Crystal & Symmetry & Theory & Result \\
\hline
La$_2$CoAlO$_6$ & R$\bar{3}$ & r2SCAN+U shifted to the HSE06 gap & refractive index n (λ → ∞) 2.16; electronic part of the relative permittivity (ε$_{el}$) 4.67; index of refraction at 589 nm 2.21; birefringence in the long-wavelength limit 0.019; birefringence Δn at 589 nm 0.021; Abbe no. 30 \\
LiGaOS & Pmc2$_1$ & r2SCAN shifted to the HSE06 gap & refractive index n (λ → ∞) 1.97; electronic part of the relative permittivity (ε$_{el}$) 3.89; index of refraction at 589 nm 2.02; birefringence in the long-wavelength limit 0.126; birefringence Δn at 589 nm 0.145; Abbe no. 28 \\
Ba$_4$N$_2$BrCl & R$\bar{3}$m & r2SCAN+rVV10 shifted to the HSE06 gap & refractive index n (λ → ∞) 2.19; electronic part of the relative permittivity (ε$_{el}$) 4.78; index of refraction at 589 nm 2.37; birefringence in the long-wavelength limit 0.014; birefringence Δn at 589 nm 0.003; direct absorption edge (α = 1 μm⁻¹) 2.36 eV \\
K2PmYO4 & P2/m & r2SCAN shifted to the HSE06 gap & refractive index n (λ → ∞) 1.81; electronic part of the relative permittivity (ε$_{el}$) 3.29; index of refraction at 589 nm 1.84; birefringence in the long-wavelength limit 0.080; birefringence Δn at 589 nm 0.086; Abbe no. 40 \\
Sr3PbBr6Cl2 & C2/m & r2SCAN+rVV10 shifted to the HSE06 gap & refractive index n (λ → ∞) 1.83; electronic part of the relative permittivity (ε$_{el}$) 3.33; index of refraction at 589 nm 1.87; birefringence in the long-wavelength limit 0.046; birefringence Δn at 589 nm 0.051; Abbe no. 25 \\
Fr$_2$LiAmBr$_6$ & Fm$\bar{3}$m & r2SCAN+rVV10 shifted to the HSE06 gap & refractive index n (λ → ∞) 1.80; electronic part of the relative permittivity (ε$_{el}$) 3.22; index of refraction at 589 nm 1.85; direct absorption edge (α = 1 μm⁻¹) 2.51 eV; calculated absorption onset relative to the band gap 0.10 eV; direct absorption edge (α = 10 μm⁻¹) 6.09 eV \\
C$_{22}$H$_{30}$N$_{12}$O$_8$Zn & P$\bar{1}$ & r2SCAN+rVV10 shifted to the HSE06 gap & refractive index n (λ → ∞) 1.74; electronic part of the relative permittivity (ε$_{el}$) 3.01; index of refraction at 589 nm 1.77; birefringence in the long-wavelength limit 0.295; birefringence Δn at 589 nm 0.320; Abbe no. 26 \\
PmBr$_2$Cl & Cmcm & r2SCAN+rVV10 shifted to the HSE06 gap & refractive index n (λ → ∞) 2.01; electronic part of the relative permittivity (ε$_{el}$) 4.03; index of refraction at 589 nm 2.06; birefringence in the long-wavelength limit 0.100; birefringence Δn at 589 nm 0.113; Abbe no. 28 \\
K2PbAs2O7 & R32 & r2SCAN shifted to the HSE06 gap & refractive index n (λ → ∞) 1.73; electronic part of the relative permittivity (ε$_{el}$) 3.01; index of refraction at 589 nm 1.77; birefringence in the long-wavelength limit 0.021; birefringence Δn at 589 nm 0.019; Abbe no. 31 \\
CuTcO$_4$ & Cmcm & r2SCAN shifted to the HSE06 gap & refractive index n (λ → ∞) 3.19; electronic part of the relative permittivity (ε$_{el}$) 10.2; index of refraction at 589 nm 3.59; birefringence in the long-wavelength limit 0.411; birefringence Δn at 589 nm 2.421; direct absorption edge (α = 1 μm⁻¹) 1.13 eV \\
LiBa$_2$GeH & P2$_1$/m & r2SCAN+rVV10 shifted to the HSE06 gap & refractive index n (λ → ∞) 3.69; electronic part of the relative permittivity (ε$_{el}$) 13.6; index of refraction at 589 nm 3.54; birefringence in the long-wavelength limit 0.576; birefringence Δn at 589 nm 0.635; direct absorption edge (α = 1 μm⁻¹) 0.85 eV \\
Fr$_2$FeF$_6$ & I4/mmm & r2SCAN+U shifted to the HSE06 gap & refractive index n (λ → ∞) 1.59; electronic part of the relative permittivity (ε$_{el}$) 2.52; index of refraction at 589 nm 1.64; birefringence in the long-wavelength limit 0.049; birefringence Δn at 589 nm 0.056; direct absorption edge (α = 1 μm⁻¹) 2.26 eV \\
C$_9$H$_{11}$ClN$_2$O & P$\bar{1}$ & r2SCAN+rVV10 shifted to the HSE06 gap & refractive index n (λ → ∞) 1.78; electronic part of the relative permittivity (ε$_{el}$) 3.18; index of refraction at 589 nm 1.84; birefringence in the long-wavelength limit 0.441; birefringence Δn at 589 nm 0.532; Abbe no. 17 \\
Rb3K2NpS6 & C2/m & r2SCAN shifted to the HSE06 gap + spin-orbit coupling & refractive index n (λ → ∞) 2.17; electronic part of the relative permittivity (ε$_{el}$) 4.70; index of refraction at 589 nm 2.29; birefringence in the long-wavelength limit 0.025; birefringence Δn at 589 nm 0.029; direct absorption edge (α = 1 μm⁻¹) 1.71 eV \\
Rb3Sm2ErS6 & C2/m & r2SCAN+rVV10 shifted to the HSE06 gap & refractive index n (λ → ∞) 2.16; electronic part of the relative permittivity (ε$_{el}$) 4.65; index of refraction at 589 nm 2.26; birefringence in the long-wavelength limit 0.095; birefringence Δn at 589 nm 0.120; Abbe no. 15 \\
NdOBr & P4/nmm & r2SCAN shifted to the HSE06 gap & refractive index n (λ → ∞) 2.00; electronic part of the relative permittivity (ε$_{el}$) 4.01; index of refraction at 589 nm 2.04; birefringence in the long-wavelength limit 0.085; birefringence Δn at 589 nm 0.090; Abbe no. 35 \\
PdSi3P2 & P1 & r2SCAN shifted to the HSE06 gap & refractive index n (λ → ∞) 4.36; electronic part of the relative permittivity (ε$_{el}$) 19.0; index of refraction at 589 nm 4.83; birefringence in the long-wavelength limit 0.346; birefringence Δn at 589 nm 0.801; direct absorption edge (α = 1 μm⁻¹) 1.08 eV \\
CsFeScF$_6$ & C2 & r2SCAN+U shifted to the HSE06 gap & refractive index n (λ → ∞) 1.45; electronic part of the relative permittivity (ε$_{el}$) 2.10; index of refraction at 589 nm 1.46; birefringence in the long-wavelength limit 0.012; birefringence Δn at 589 nm 0.012; Abbe no. 68 \\
Li$_7$Nb$_8$O$_{24}$ & P1 & r2SCAN shifted to the HSE06 gap & refractive index n (λ → ∞) 2.20; electronic part of the relative permittivity (ε$_{el}$) 4.82; index of refraction at 589 nm 2.35; birefringence in the long-wavelength limit 0.138; birefringence Δn at 589 nm 0.274; direct absorption edge (α = 1 μm⁻¹) 2.27 eV \\
CsKBi$_2$O$_4$ & C2 & r2SCAN shifted to the HSE06 gap & refractive index n (λ → ∞) 1.96; electronic part of the relative permittivity (ε$_{el}$) 3.85; index of refraction at 589 nm 2.03; birefringence in the long-wavelength limit 0.164; birefringence Δn at 589 nm 0.192; Abbe no. 19 \\
Sr$_2$CuO$_2$Cl & R$\bar{3}$m & r2SCAN shifted to the HSE06 gap & refractive index n (λ → ∞) 1.81; electronic part of the relative permittivity (ε$_{el}$) 3.27; index of refraction at 589 nm 1.86; birefringence in the long-wavelength limit 0.067; birefringence Δn at 589 nm 0.084; Abbe no. 23 \\
Pb$_2$SiS$_4$ & P2$_1$/c & r2SCAN shifted to the HSE06 gap & refractive index n (λ → ∞) 2.62; electronic part of the relative permittivity (ε$_{el}$) 6.86; index of refraction at 589 nm 2.82; birefringence in the long-wavelength limit 0.098; birefringence Δn at 589 nm 0.132; Abbe no. 9.9 \\
Gd4GaSbS9 & Aea2 & r2SCAN shifted to the HSE06 gap & refractive index n (λ → ∞) 2.65; electronic part of the relative permittivity (ε$_{el}$) 7.00; index of refraction at 589 nm 2.83; birefringence in the long-wavelength limit 0.118; birefringence Δn at 589 nm 0.155; Abbe no. 11 \\
C$_{10}$H$_{13}$NO & P2$_1$ & r2SCAN+rVV10 shifted to the HSE06 gap & refractive index n (λ → ∞) 1.69; electronic part of the relative permittivity (ε$_{el}$) 2.86; index of refraction at 589 nm 1.73; birefringence in the long-wavelength limit 0.158; birefringence Δn at 589 nm 0.178; Abbe no. 26 \\